| Crystal | Symmetry | Case | Functional | Remark | Isotropic hyperfine interaction with the ²⁹Si nucleus [MHz] | A_dip(²⁹Si) (A∥ = A_iso + 2A_dip) [MHz] |
|---|---|---|---|---|---|---|
| diamond cubic Si | Fd-3m | Ga on Si's site next to Zn on Si's site, charge 0, spin 1/2, about Cs symmetry, nucleus: Si with 4 Si at 2.35 to 2.36 Å, 3.8 Å from the atom with the most spin, mean of 2 alike | DFT-HSE06 | probably depends on the cell's size; the isotropic part lacks core polarization | -6.45 | -3.99 |